Relaxed structures from a DFT study of Ru2Al3 (I4/mmm); Os2Al3-type structure, in shear on (110) along [1-10]

They can include metastable forms, forms that only their symmetry keeps from distorting, and reference structures, such as a clean host or a free molecule. Many lattices were held, and may come from another functional.

The crystal (Ru2Al3), relaxed in r2SCAN with its shear strain held at 1.4% and its other strains free:
{"group": "Immm", "cell": {"a": 3.054, "b": 3.098, "c": 14.264}, "sites": [["Al", "2a", 0, 0, 0], ["Al", "4i", 0, 0, 0.194], ["Ru", "4i", 0, 0, 0.3941]]}

The crystal (Ru2Al3), relaxed in r2SCAN with its shear strain held at 3.5% and its other strains free:
{"group": "C2/m", "cell": {"a": 4.351, "b": 14.256, "c": 3.024, "beta": 133.97}, "sites": [["Al", "2a", 0, 0, 0], ["Al", "4g", 0, 0.194, 0], ["Ru", "4g", 0, 0.3941, 0]]}

The crystal (Ru2Al3), relaxed in r2SCAN with its shear strain held at 7% and its other strains free:
{"group": "C2/m", "cell": {"a": 4.356, "b": 14.225, "c": 2.977, "beta": 132.88}, "sites": [["Al", "2a", 0, 0, 0], ["Al", "4g", 0, 0.1942, 0], ["Ru", "4g", 0, 0.3939, 0]]}

The crystal (Ru2Al3), relaxed in r2SCAN with its shear strain held at 10.5% and its other strains free:
{"group": "C2/m", "cell": {"a": 4.362, "b": 14.185, "c": 2.933, "beta": 131.74}, "sites": [["Al", "2a", 0, 0, 0], ["Al", "4g", 0, 0.1946, 0], ["Ru", "4g", 0, 0.3937, 0]]}

The crystal (Ru2Al3), relaxed in r2SCAN with its shear strain held at 14% and its other strains free:
{"group": "C2/m", "cell": {"a": 4.369, "b": 14.142, "c": 2.892, "beta": 130.55}, "sites": [["Al", "2a", 0, 0, 0], ["Al", "4g", 0, 0.1949, 0], ["Ru", "4g", 0, 0.3936, 0]]}

The crystal (Ru2Al3), relaxed in r2SCAN with its shear strain held at 17.5% and its other strains free:
{"group": "C2/m", "cell": {"a": 4.378, "b": 14.09, "c": 2.855, "beta": 129.31}, "sites": [["Al", "2a", 0, 0, 0], ["Al", "4g", 0, 0.1952, 0], ["Ru", "4g", 0, 0.3937, 0]]}

The crystal (Ru2Al3), relaxed in r2SCAN with its shear strain held at 21% and its other strains free:
{"group": "C2/m", "cell": {"a": 4.412, "b": 13.968, "c": 2.827, "beta": 128.22}, "sites": [["Al", "2a", 0, 0, 0], ["Al", "4g", 0, 0.1954, 0], ["Ru", "4g", 0, 0.3938, 0]]}

The crystal (Ru2Al3), relaxed in r2SCAN with its shear strain held at 19.25% and its other strains free:
{"group": "C2/m", "cell": {"a": 4.388, "b": 14.045, "c": 2.839, "beta": 128.7}, "sites": [["Al", "2a", 0, 0, 0], ["Al", "4g", 0, 0.1954, 0], ["Ru", "4g", 0, 0.3937, 0]]}

The crystal (Ru2Al3), relaxed in r2SCAN with its shear strain held at 20.12% and its other strains free:
{"group": "C2/m", "cell": {"a": 4.399, "b": 14.009, "c": 2.833, "beta": 128.46}, "sites": [["Al", "2a", 0, 0, 0], ["Al", "4g", 0, 0.1954, 0], ["Ru", "4g", 0, 0.3938, 0]]}

The crystal (Ru2Al3), relaxed in r2SCAN with its shear strain held at 18.57% and its other strains free:
{"group": "C2/m", "cell": {"a": 4.384, "b": 14.065, "c": 2.845, "beta": 128.93}, "sites": [["Al", "2a", 0, 0, 0], ["Al", "4g", 0, 0.1953, 0], ["Ru", "4g", 0, 0.3937, 0]]}

The crystal (Ru2Al3), relaxed in PBEsol with its shear strain held at 1.4% and its other strains free:
{"group": "Immm", "cell": {"a": 3.053, "b": 3.096, "c": 14.251}, "sites": [["Al", "2a", 0, 0, 0], ["Al", "4i", 0, 0, 0.1938], ["Ru", "4i", 0, 0, 0.3943]]}

The crystal (Ru2Al3), relaxed in PBEsol with its shear strain held at 3.5% and its other strains free:
{"group": "C2/m", "cell": {"a": 4.35, "b": 14.244, "c": 3.023, "beta": 133.97}, "sites": [["Al", "2a", 0, 0, 0], ["Al", "4g", 0, 0.1938, 0], ["Ru", "4g", 0, 0.3943, 0]]}

The crystal (Ru2Al3), relaxed in PBEsol with its shear strain held at 7% and its other strains free:
{"group": "C2/m", "cell": {"a": 4.354, "b": 14.216, "c": 2.975, "beta": 132.88}, "sites": [["Al", "2a", 0, 0, 0], ["Al", "4g", 0, 0.194, 0], ["Ru", "4g", 0, 0.3942, 0]]}

The crystal (Ru2Al3), relaxed in PBEsol with its shear strain held at 10.5% and its other strains free:
{"group": "C2/m", "cell": {"a": 4.36, "b": 14.179, "c": 2.931, "beta": 131.75}, "sites": [["Al", "2a", 0, 0, 0], ["Al", "4g", 0, 0.1943, 0], ["Ru", "4g", 0, 0.3941, 0]]}

The crystal (Ru2Al3), relaxed in PBEsol with its shear strain held at 14% and its other strains free:
{"group": "C2/m", "cell": {"a": 4.368, "b": 14.134, "c": 2.89, "beta": 130.57}, "sites": [["Al", "2a", 0, 0, 0], ["Al", "4g", 0, 0.1947, 0], ["Ru", "4g", 0, 0.3941, 0]]}

The crystal (Ru2Al3), relaxed in PBEsol with its shear strain held at 15.75% and its other strains free:
{"group": "C2/m", "cell": {"a": 4.374, "b": 14.107, "c": 2.871, "beta": 129.97}, "sites": [["Al", "2a", 0, 0, 0], ["Al", "4g", 0, 0.1948, 0], ["Ru", "4g", 0, 0.3942, 0]]}

The crystal (Ru2Al3), relaxed in PBEsol with its shear strain held at 21% and its other strains free:
{"group": "C2/m", "cell": {"a": 4.425, "b": 13.919, "c": 2.829, "beta": 128.37}, "sites": [["Al", "2a", 0, 0, 0], ["Al", "4g", 0, 0.1949, 0], ["Ru", "4g", 0, 0.3945, 0]]}

The crystal (Ru2Al3), relaxed in PBEsol with its shear strain held at 19.25% and its other strains free:
{"group": "C2/m", "cell": {"a": 4.404, "b": 13.991, "c": 2.842, "beta": 128.88}, "sites": [["Al", "2a", 0, 0, 0], ["Al", "4g", 0, 0.1949, 0], ["Ru", "4g", 0, 0.3944, 0]]}

The crystal (Ru2Al3), relaxed in PBEsol with its shear strain held at 18.37% and its other strains free:
{"group": "C2/m", "cell": {"a": 4.393, "b": 14.03, "c": 2.848, "beta": 129.12}, "sites": [["Al", "2a", 0, 0, 0], ["Al", "4g", 0, 0.1949, 0], ["Ru", "4g", 0, 0.3943, 0]]}

The crystal (Ru2Al3), relaxed in PBEsol with its shear strain held at 17.5% and its other strains free:
{"group": "C2/m", "cell": {"a": 4.385, "b": 14.061, "c": 2.855, "beta": 129.39}, "sites": [["Al", "2a", 0, 0, 0], ["Al", "4g", 0, 0.1948, 0], ["Ru", "4g", 0, 0.3943, 0]]}

The crystal (Ru2Al3), relaxed in RPBE with its shear strain held at 1.4% and its other strains free:
{"group": "Immm", "cell": {"a": 3.097, "b": 3.141, "c": 14.437}, "sites": [["Al", "2c", 0, 0, 0.5], ["Al", "4i", 0, 0, 0.306], ["Ru", "4i", 0, 0, 0.1061]]}

The crystal (Ru2Al3), relaxed in RPBE with its shear strain held at 3.5% and its other strains free:
{"group": "C2/m", "cell": {"a": 4.412, "b": 14.429, "c": 3.066, "beta": 133.97}, "sites": [["Al", "2a", 0, 0, 0], ["Al", "4g", 0, 0.194, 0], ["Ru", "4g", 0, 0.3939, 0]]}

The crystal (Ru2Al3), relaxed in RPBE with its shear strain held at 7% and its other strains free:
{"group": "C2/m", "cell": {"a": 4.416, "b": 14.399, "c": 3.018, "beta": 132.88}, "sites": [["Al", "2a", 0, 0, 0], ["Al", "4g", 0, 0.1942, 0], ["Ru", "4g", 0, 0.3937, 0]]}

The crystal (Ru2Al3), relaxed in RPBE with its shear strain held at 10.5% and its other strains free:
{"group": "C2/m", "cell": {"a": 4.423, "b": 14.363, "c": 2.974, "beta": 131.75}, "sites": [["Al", "2a", 0, 0, 0], ["Al", "4g", 0, 0.1945, 0], ["Ru", "4g", 0, 0.3936, 0]]}

The crystal (Ru2Al3), relaxed in RPBE with its shear strain held at 14% and its other strains free:
{"group": "C2/m", "cell": {"a": 4.431, "b": 14.318, "c": 2.933, "beta": 130.55}, "sites": [["Al", "2a", 0, 0, 0], ["Al", "4g", 0, 0.1949, 0], ["Ru", "4g", 0, 0.3936, 0]]}

The crystal (Ru2Al3), relaxed in RPBE with its shear strain held at 15.75% and its other strains free:
{"group": "C2/m", "cell": {"a": 4.437, "b": 14.286, "c": 2.914, "beta": 129.96}, "sites": [["Al", "2a", 0, 0, 0], ["Al", "4g", 0, 0.195, 0], ["Ru", "4g", 0, 0.3937, 0]]}

The crystal (Ru2Al3), relaxed in RPBE with its shear strain held at 21% and its other strains free:
{"group": "C2/m", "cell": {"a": 4.487, "b": 14.105, "c": 2.87, "beta": 128.34}, "sites": [["Al", "2a", 0, 0, 0], ["Al", "4g", 0, 0.1951, 0], ["Ru", "4g", 0, 0.3939, 0]]}

The crystal (Ru2Al3), relaxed in RPBE with its shear strain held at 19.25% and its other strains free:
{"group": "C2/m", "cell": {"a": 4.464, "b": 14.179, "c": 2.883, "beta": 128.83}, "sites": [["Al", "2a", 0, 0, 0], ["Al", "4g", 0, 0.1951, 0], ["Ru", "4g", 0, 0.3938, 0]]}

The crystal (Ru2Al3), relaxed in RPBE with its shear strain held at 18.37% and its other strains free:
{"group": "C2/m", "cell": {"a": 4.453, "b": 14.217, "c": 2.89, "beta": 129.07}, "sites": [["Al", "2a", 0, 0, 0], ["Al", "4g", 0, 0.1951, 0], ["Ru", "4g", 0, 0.3937, 0]]}

The crystal (Ru2Al3), relaxed in RPBE with its shear strain held at 17.5% and its other strains free:
{"group": "C2/m", "cell": {"a": 4.446, "b": 14.246, "c": 2.897, "beta": 129.36}, "sites": [["Al", "2a", 0, 0, 0], ["Al", "4g", 0, 0.1951, 0], ["Ru", "4g", 0, 0.3937, 0]]}
